Calculated properties

hexagonal antiperovskite Ba3SbN (P6_3/mmc, No. 194), (10-11) face, top layer half a layer of N, then 2 Ba; r²SCAN+rVV10; empty surface states below conduction bottom 0.34 eV; tensile surface stress averaged over directions 0.4 N/m